Calculated properties

[DFT (r2SCAN)] TaMo3Ge7Si (space group Pm): lattice constant a = 6.361 Å, lattice constant b = 3.441 Å, lattice constant c = 8.639 Å
[hybrid DFT (HSE06)] CaTa4O11 (space group P6322), Se substituting for O (site 3 of 3), 1 in 22: lattice constant a = 6.207 Å, lattice constant c = 12.44 Å, mean distance from the doped site to its 2 nearest neighbours = 2.585 Å, change in volume per atom = 2.481 %
[DFT (r2SCAN)] Pt (space group P63/mmc): lattice constant a = 2.756 Å, lattice constant c = 9.333 Å, density = 21.11 g/cm³, mean distance to the nearest neighbour = 2.756 Å, shortest distance between two atoms = 2.756 Å; vs measured: Pt (fcc, Fm-3m): density = 21.37 g/cm³
[DFT-PBEsol] TaRuCoPt (space group Pmmm, orthorhombic), Fe(Co) center, 1 out of 8: lattice constant a = 3.732 Å, lattice constant b = 3.763 Å, lattice constant c = 3.921 Å, mean distance from the doped site to its 12 nearest neighbours = 2.694 Å, change in volume per atom = 0.191 %